Simulation summary

| Compound | Symmetry | Case | Functional | Result |
|---|---|---|---|---|
| Ba3 Pb2 S6 Sn1 | C2, No. 5 | - | r2SCAN meta-GGA | ω_max(Γ) of the simulation cell 239.5 cm-1; energy of mixing ΔE_mix (reference states: Ba5SnS6 and Pb5SnS6, both in space group C2/m) -0.179 meV per atom |
| cubic perovskite BaTiO3 | - | - | N12 | ω_max(Γ) of the simulation cell 743.5 cm-1 |
| Ag1 Cs1 K1 Sb1 | Ama2, No. 40 | - | HSE06 hybrid DFT | ω_max(Γ) of the simulation cell 184.7 cm-1 |
| CsBaBr3 | R-3c | on the lattice of CsPbBr3 | PET-OMAD-S (machine-learned potential) | ω_max(Γ) of the simulation cell 179.9 cm-1 |
| Hf1 Te1 | I41md, No. 109 | - | PET-OMat-S (machine-learned potential) | ω_max(Γ) of the simulation cell 188.4 cm-1 |
| Ag1 N1 S3 | R3m, No. 160 | - | PET-OMat-S (machine-learned potential) | ω_max(Γ) of the simulation cell 805.2 cm-1 |
| Cd1 Ga1 In1 O6 Si1 | R3, No. 146 | - | r2SCAN meta-GGA | ω_max(Γ) of the simulation cell 724.6 cm-1; energy of mixing ΔE_mix (reference states: CdIn2SiO6 and CdGa2SiO6, both in space group R3) -22.18 meV per atom |
| Hg1 In1 S1 Sb1 | Cm, No. 8 | - | GGA-PBEsol | ω_max(Γ) of the simulation cell 285.3 cm-1 |
| Ag1 Zr2 | Immm, No. 71 | - | PET-OMat-S (machine-learned potential) | ω_max(Γ) of the simulation cell 200.8 cm-1 |
| CaCoOS | Cmc21 | +4.5% shear strain between [010] and [100] | SevenNet-l3i5 (machine-learned potential) | ω_max(Γ) of the simulation cell 414.5 cm-1; E(ε) − E(0) 2.777 meV per atom; τ_shear 1.170 GPa |
| Ga1 In1 S2 Te1 | Cmc21, No. 36 | - | DFT-LDA | ω_max(Γ) of the simulation cell 379.2 cm-1 |
| Cd1 Ir1 Ru1 Ti1 | Imm2, No. 44 | - | MACE-MPA-0 (machine-learned potential) | ω_max(Γ) of the simulation cell 217.0 cm-1 |